First-principles data

1. monoclinic IrPt2NiSi4 (space group Pm, No. 6), -4.5% biaxial strain in the (001) plane: GGA-PBEsol density of states within about 0.2 eV of the Fermi energy 0.272 states/eV per atom, strain energy E_s 66.29 meV atom⁻¹, average in-plane stress (tensile positive) -17.48 GPa